Relaxed structures from a DFT study of these cases:
- the sublimation Zn2(C10H24N3O)2(Et)2(s) → Zn2(C10H24N3O)2(Et)2(g) (C10H24N3O has SMILES CN(C)CC([O-])(CN(C)C)CN(C)C); molecular crystal
- the sublimation 1/2 Zn2(C10H24N3O)2(Et)2(s) → ZnC12H29N3O(g) (C10H24N3O has SMILES CN(C)CC([O-])(CN(C)C)CN(C)C); molecular crystal
- gaseous Zn2(C10H24N3O)2(Et)2 in the saturated vapor over solid Zn2(C10H24N3O)2(Et)2 (C10H24N3O has SMILES CN(C)CC([O-])(CN(C)C)CN(C)C); molecular crystal
- gaseous ZnC12H29N3O in the saturated vapor over solid Zn2(C10H24N3O)2(Et)2 (C10H24N3O has SMILES CN(C)CC([O-])(CN(C)C)CN(C)C); molecular crystal
- gaseous Zn2(C10H24N3O)2(Et)2 (C10H24N3O has SMILES CN(C)CC([O-])(CN(C)C)CN(C)C)
- gaseous ZnC12H29N3O, the monomer of Zn2(C10H24N3O)2(Et)2 (C10H24N3O has SMILES CN(C)CC([O-])(CN(C)C)CN(C)C)

They can include metastable forms, forms that only their symmetry keeps from distorting, and reference structures, such as a clean host or a free molecule. Many lattices were held, and may come from another functional.

A free molecule (12 C, 29 H, 3 N, 1 O and 1 Zn atoms), relaxed in rev-vdW-DF2:
46
pbc="F F F"
H 3.374 -0.297 0.306
H 3.717 -0.042 -1.43
H 3.802 -1.698 -0.736
H 2.064 -0.679 -3.085
H 2.196 -2.373 -2.508
H 0.601 -1.565 -2.578
H -1.553 1.528 -2.796
H -2.717 0.239 -2.355
H -1.064 -0.183 -2.908
H -2.977 1.375 -0.168
H -1.514 1.653 0.838
H -1.763 2.61 -0.659
H 1.355 4.621 -2.532
H -0.021 3.506 -2.502
H 0.483 4.326 -1.016
H 1.867 -2.01 0.798
H 0.746 -2.638 -0.435
H -1.216 -1.498 -1.008
H -2.134 -0.764 0.336
H 2.69 3.049 -1.064
H 2.189 2.232 -2.539
H -1.967 0.467 4.024
H -0.484 -0.462 4.426
H -0.477 0.668 3.033
H -2.742 -2.835 2.698
H -3.182 -1.595 3.903
H -1.747 -2.629 4.179
H -0.795 -2.692 1.576
H 0.43 -1.891 2.6
O 0.567 0.344 1.098
N 1.835 -0.893 -1.001
N -1.142 0.609 -0.95
Zn 1.004 1.217 -0.552
C 3.264 -0.728 -0.698
C 1.666 -1.408 -2.362
C -1.65 0.54 -2.323
C -1.896 1.624 -0.19
C 0.861 3.838 -1.929
C 1.141 -1.713 0.023
C -1.2 -0.697 -0.252
C 1.802 2.669 -1.599
C 0.023 -0.887 0.723
C -1.095 -0.046 3.589
C -2.338 -2.09 3.4
C -0.452 -1.706 1.942
N -1.551 -1.098 2.683
